Simulation summary

Calculations on tetragonal Mg₂Ni₅GeB₂ (space group P4/mbm) with r²SCAN yield a B 2p PDOS per atom integrated over occupied states of 2.9 and a B 2p-band center vs. EF (occupied states) of -4.65 eV. With r2SCAN+rVV10, we obtain for orthorhombic Ca₂SnBi₅ (space group Cmmm) a Bi 6p PDOS per atom integrated over occupied states of 3.5 and a Bi 6p-band center vs. EF (occupied states) of -2.71 eV. With r2SCAN+U, we obtain for orthorhombic CsBaCoF₆ (space group Imma) a F 2p PDOS per atom integrated over occupied states of 5.7 and a band center ε_2p − E_VBM of occupied F states of -1.82 eV. With r²SCAN, we obtain for monoclinic GdO(OH) (space group P2₁/m) a H 1s PDOS per atom integrated over occupied states of 0.3 and a band center ε_1s − E_VBM of occupied H states of -5.80 eV. Calculations on tetragonal HfPd₅In₂ (space group I4/mmm) with r²SCAN yield an In 5p PDOS per atom integrated over occupied states of 2.2 and an In 5p-band center vs. EF (occupied states) of -4.05 eV. With r2SCAN+rVV10, we obtain for monoclinic C₁₄H₁₀Au₂CuN₆ (space group P2₁/c) a N 2p PDOS per atom integrated over occupied states of 3.6, a band center ε_2p − E_VBM of occupied N states of -3.72 eV, a H 1s PDOS per atom integrated over occupied states of 0.7 and a band center ε_1s − E_VBM of occupied H states of -6.02 eV. Calculations on orthorhombic CsLaZnSe₃ (space group Cmcm) with r2SCAN+rVV10 yield a Cs 5p PDOS per atom integrated over occupied states of 6.0, a band center ε_5p − E_VBM of occupied Cs states of -7.62 eV, a La 5d PDOS per atom integrated over occupied states of 1.8, a La 4f PDOS per atom integrated over occupied states of 0.2, a band center ε_4f − E_VBM of occupied La states of -0.72 eV and a Zn 3d PDOS per atom integrated over occupied states of 10. Calculations on monoclinic Nb₅In₂ (space group C2/m) with r²SCAN yield a Nb 4d PDOS per atom integrated over occupied states of 4.2, a Nb 4d-band center vs. EF (occupied states) of -1.76 eV, an In 5s PDOS per atom integrated over occupied states of 1.0, an In 5s-band center vs. EF (occupied states) of -6.34 eV, an In 5p PDOS per atom integrated over occupied states of 2.3 and an In 5p-band center vs. EF (occupied states) of -2.59 eV. With r²SCAN, we obtain for orthorhombic Ir₅AuZn₆ (space group Immm) an Ir 5d PDOS per atom integrated over occupied states of 8.5, an Ir 5d-band center vs. EF (occupied states) of -2.27 eV, an Au 5d PDOS per atom integrated over occupied states of 9.7, an Au 5d-band center vs. EF (occupied states) of -5.18 eV, a Zn 3d PDOS per atom integrated over occupied states of 10 and a Zn 3d-band center vs. EF (occupied states) of -6.94 eV. With r2SCAN+U, we obtain for orthorhombic GdCo₂CmO₆ (space group Pmc2₁) a number of electrons in occupied 6d states per curium atom of 1.2, a center of gravity of occupied Cm 6d states relative to the valence band edge Ev of -3.58 eV, a number of electrons in occupied 5f states per curium atom of 7.1, a center of gravity of occupied Cm 5f states relative to the valence band edge Ev of -0.76 eV, an O 2p PDOS per atom integrated over occupied states of 4.9 and a band center ε_2p − E_VBM of occupied O states of -3.11 eV. Calculations on rhombohedral CsRbGa₂Cl₈ (space group R3̄) with r2SCAN+rVV10 yield a Ga 4p PDOS per atom integrated over occupied states of 1.5, a Cl 3p PDOS per atom integrated over occupied states of 5.5 and a band center ε_3p − E_VBM of occupied Cl states of -0.98 eV. With r²SCAN, we obtain for tetragonal ScMg₃Zn₄ (space group I4/mmm) a Sc 3d PDOS per atom integrated over occupied states of 2.5, a Sc 3d-band center vs. EF (occupied states) of -1.66 eV, a Zn 3d PDOS per atom integrated over occupied states of 10 and a Zn 3d-band center vs. EF (occupied states) of -7.57 eV. With r²SCAN, we obtain for La2Ir2Cu (space group Immm) a La 5d PDOS per atom integrated over occupied states of 2.2, a La 5d-band center vs. EF (occupied states) of -2.80 eV, a La 4f PDOS per atom integrated over occupied states of 0.2, a La 4f-band center vs. EF (occupied states) of -2.13 eV, an Ir 5d PDOS per atom integrated over occupied states of 8.1 and an Ir 5d-band center vs. EF (occupied states) of -2.54 eV. Calculations on monoclinic Hf₂Ni₆Pt (space group C2/m) with r²SCAN yield a Hf 5d PDOS per atom integrated over occupied states of 3.1, a Hf 5d-band center vs. EF (occupied states) of -2.89 eV, a Ni 3d PDOS per atom integrated over occupied states of 8.8, a Ni 3d-band center vs. EF (occupied states) of -1.89 eV, a Pt 5d PDOS per atom integrated over occupied states of 8.9 and a Pt 5d-band center vs. EF (occupied states) of -4.65 eV. With r²SCAN, we obtain for hexagonal Y₃Rh₉Sn₃Si₂ (space group P6̄2m) a Sn 5p PDOS per atom integrated over occupied states of 2.7, a Sn 5p-band center vs. EF (occupied states) of -3.84 eV, a Si 3p PDOS per atom integrated over occupied states of 2.7 and a Si 3p-band center vs. EF (occupied states) of -4.53 eV. With r²SCAN, we obtain for orthorhombic La₃AuZn (space group Cmcm) a La 5d PDOS per atom integrated over occupied states of 2.4, a La 5d-band center vs. EF (occupied states) of -1.61 eV, a La 4f PDOS per atom integrated over occupied states of 0.2, a La 4f-band center vs. EF (occupied states) of -1.26 eV, an Au 5d PDOS per atom integrated over occupied states of 9.5 and an Au 5d-band center vs. EF (occupied states) of -4.86 eV. With r2SCAN+rVV10, we obtain for cubic Cs₂KAlCl₆ (space group Fm3̄m) a Cs 5p PDOS per atom integrated over occupied states of 6.0, a band center ε_5p − E_VBM of occupied Cs states of -6.04 eV, a K 3p PDOS per atom integrated over occupied states of 6.0, a band center ε_3p − E_VBM of occupied K states of -11.31 eV, an Al 3p PDOS per atom integrated over occupied states of 1.6 and a Cl 3p PDOS per atom integrated over occupied states of 5.6. Calculations on YPd5Au2 (space group I4/mmm) with r²SCAN yield an Y 4d PDOS per atom integrated over occupied states of 1.9, an Y 4d-band center vs. EF (occupied states) of -2.74 eV, a Pd 4d PDOS per atom integrated over occupied states of 9.4, a Pd 4d-band center vs. EF (occupied states) of -2.31 eV, an Au 5d PDOS per atom integrated over occupied states of 9.7 and an Au 5d-band center vs. EF (occupied states) of -3.99 eV. Calculations on triclinic Bi₂₅FeO₃₉ (space group P1) with r2SCAN+U yield a Bi 6s PDOS per atom integrated over occupied states of 1.7, a band center ε_6s − E_VBM of occupied Bi states of -8.24 eV, a Bi 6p PDOS per atom integrated over occupied states of 1.4, a band center ε_6p − E_VBM of occupied Bi states of -3.40 eV, a Fe 3d PDOS per atom integrated over occupied states of 5.7 and a band center ε_3d − E_VBM of occupied Fe states of -4.89 eV. With r2SCAN+rVV10, we obtain for triclinic C₂₆H₃₄N₂O₄ (space group P1̄) a C 2p PDOS per atom integrated over occupied states of 2.8, a band center ε_2p − E_VBM of occupied C states of -5.65 eV, a H 1s PDOS per atom integrated over occupied states of 0.7, a band center ε_1s − E_VBM of occupied H states of -5.75 eV, an O 2p PDOS per atom integrated over occupied states of 4.4 and a band center ε_2p − E_VBM of occupied O states of -4.28 eV. With r2SCAN+rVV10, we obtain for tetragonal Ba₂Sr₄Sb₃O₂ (space group I4/mmm) a Ba 5p PDOS per atom integrated over occupied states of 5.9, a Ba 5p-band center vs. EF (occupied states) of -12.56 eV, a Sb 5s PDOS per atom integrated over occupied states of 1.8, a Sb 5s-band center vs. EF (occupied states) of -7.68 eV, a Sb 5p PDOS per atom integrated over occupied states of 4.8 and a Sb 5p-band center vs. EF (occupied states) of -0.70 eV. Calculations on Y3Rh2In4 (space group P-6) with r²SCAN yield an Y 4d PDOS per atom integrated over occupied states of 2.0, an Y 4d-band center vs. EF (occupied states) of -2.16 eV, a Rh 4d PDOS per atom integrated over occupied states of 8.4, a Rh 4d-band center vs. EF (occupied states) of -2.23 eV, an In 5s PDOS per atom integrated over occupied states of 1.1 and an In 5s-band center vs. EF (occupied states) of -5.87 eV. With r²SCAN, we obtain for cubic V₆SnP (space group Pm3̄) a P 3p PDOS per atom integrated over occupied states of 3.8 and a P 3p-band center vs. EF (occupied states) of -4.65 eV. Calculations on orthorhombic Ti₃Pd₄In (space group Pmma) with r²SCAN yield an In 5p PDOS per atom integrated over occupied states of 2.6 and an In 5p-band center vs. EF (occupied states) of -3.36 eV.